formula	space group	theory	result
KHg6	Pnma	r²SCAN	states at the Fermi level 0.28 per eV per atom
PdCo2CsCl8	R-3, #148	r2SCAN+U+rVV10	mean spins with what they induce (Co) 3 μB; mean spins with what they induce (Pd) 1 μB
Pd2Se3	Pmmn, #59	r2SCAN+rVV10	mean electron effective mass 0.75 electron masses
AlNb5Ta2	I4/mmm, #139	r²SCAN	reflectance (450 nm) 49 %; reflectance (550 nm) 61 %; reflectance (633 nm) 69 %; reflectance (650 nm) 70 %
PtFe4Hf5	P4/mmm, #123	r²SCAN	largest spin moment within a sphere 1.36 μB
CuMnSe2	P-4m2	r²SCAN	colour CIELAB (L*) 44; colour CIELAB (a*) -7; colour CIELAB (b*) -22; colour CIELAB (C*) 23
Sc2Ga2Al	P4/mbm	r²SCAN	interband ε2 (3 eV) 12; interband ε2 (5 eV) 12
Pt3NbCa2Si4	P-4m2, #115	r²SCAN	formation energy -0.89 eV per atom
ZrHfSc2As4	P2/m, #10	r²SCAN	band centre from the Fermi level (filled shells, As 4s) -11.72 eV; electrons per atom (filled shells, As 4p) 3.9; band centre from the Fermi level (filled shells, As 4p) -3.72 eV
Pt2IrTe6	C2/m	r2SCAN+rVV10	colour CIELAB (L*) 72; colour CIELAB (a*) 1; colour CIELAB (b*) 0.00; colour CIELAB (C*) 1
AlCa2Ge2	P4/mbm, #127	r²SCAN	interband ε2 (3 eV) 19; interband ε2 (5 eV) 5.3
NiLi2Br4	Cmmm, #65	r2SCAN+U	hole mass (along c) 0.51 m_e; hole mass (along a) 10 m_e; hole mass (along b) 33 m_e